ωB97X-D3(BJ) predicts that gaseous MgH(NH2)⁻ (doublet, anion of: amidohydridomagnesium) (remark: the ion is at best metastable) has a distance between the central Mg atom and a coordinating H atom of 1.786 angstrom, a r(Mg-N) of 1.955 angstrom and a H–Mg–N angle of 123 deg.